First-principles data

When orthorhombic Sc2Ru3Al (space group Cmmm, #65) is calculated with r2SCAN meta-GGA, the Al NQCC (absolute value) is 2.27 MHz and the highest zero-field quadrupole resonance frequency of the Al nuclei is 0.678 MHz.
When Ca3Cu4Ge4 (space group Immm) is calculated with r2SCAN meta-GGA, the G is 37.4 GPa, the E-modulus is 96.1 GPa, the Poisson's ratio is 0.29, the ρ_calc is 5.28 g/cm^3, the modulus of hydrostatic compression is 73.1 GPa and the universal anisotropy is 0.23.
When trigonal RbLiZrF6 (space group P-31c, #163) is calculated with r2SCAN meta-GGA, the nearest-neighbour Zr–F distance is 2.02 Å, the nearest-neighbour Li–F distance is 2.04 Å and the nearest-neighbour Rb–F distance is 2.82 Å.
We ran r2SCAN meta-GGA on monoclinic Ca3Zn2Ge2 (space group C2/m, #12) and found that its imaginary part of the interband dielectric function at 3 eV is 9.4 and its imaginary part of the interband dielectric function at 5 eV is 5.3.